Computed values

VCoSi (F-43m) was studied in DFT (PBE), where its unit-cell parameter a equals 5.418 Å, its mass per unit volume equals 5.763 g/cm³, its average nearest-neighbour interatomic distance equals 2.346 Å and its avg. distance from V to its 4 NNs equals 2.346 Å.
Ga substituting for Ge in Zr5Ge3 (P63/mcm) (8.33% Ga) was studied in DFT (PBE), where its unit-cell parameter a equals 8.089 Å, its lattice parameter c equals 5.629 Å, its average bond length at the dopant site (11 nearest neighbors) equals 2.970 Å and its ΔV_atom/V_atom equals 0.212 %.
Sn_Al in CuAlGe₂P₄ (I4̄) (1 out of 4) was studied in DFT (PBE), where its unit-cell parameter a equals 5.504 Å, its lattice parameter c equals 10.86 Å, its average bond length at the dopant site (4 nearest neighbors) equals 2.563 Å and its ΔV_atom/V_atom equals 2.362 %.
Within DFT (PBEsol), O substituting for N (site 6 of 8) in GeSi5N8 (Pm) (1 in 16) is found to have a unit-cell parameter a of 7.691 Å, a lattice constant b of 2.951 Å, a lattice parameter c of 7.742 Å, an average bond length at the dopant site (3 nearest neighbors) of 1.810 Å and a ΔV_atom/V_atom of 1.127 %.
Sn substituting for In (next to 2 N) in In4P2NSb (Pmm2) (6.25% Sn) was studied in DFT (PBE), where its unit-cell parameter a equals 4.165 Å, its lattice constant b equals 4.198 Å, its lattice parameter c equals 11.75 Å, its average bond length at the dopant site (2 nearest neighbors) equals 2.264 Å and its ΔV_atom/V_atom equals 0.251 %.
Al was studied in r2SCAN meta-GGA, where its unit-cell parameter a equals 3.995 Å, its mass per unit volume equals 2.811 g/cm³, its average nearest-neighbour interatomic distance equals 2.825 Å and its shortest nearest-neighbor distance equals 2.825 Å. Experimentally, Al (Fm-3m) has a = 4.05 Å (face-centered cubic) and a density of 2.702 g/cm³ (fcc, 293 K).
Within r²SCAN+D3(BJ), TiPtSe₂Te₂ (Cm) is found to have a unit-cell parameter a of 13.72 Å, a lattice constant b of 3.741 Å, a lattice parameter c of 6.303 Å, a mass per unit volume of 7.546 g/cm³, an average nearest-neighbour interatomic distance of 2.542 Å and a lattice angle β of the conventional cell of 116.8 °.
Te substituting for Br (8-fold site) in LuScO2Br2 (P4mm) (1 in 8) was studied in PBE+D3(BJ), where its unit-cell parameter a equals 3.667 Å, its lattice parameter c equals 8.478 Å, its average bond length at the dopant site (8 nearest neighbors) equals 3.374 Å and its ΔV_atom/V_atom equals 2.342 %.